DFT results

Cr7V3W2 (Immm, no. 71) by BEEF-vdW -> volume 12.8 Å³/atom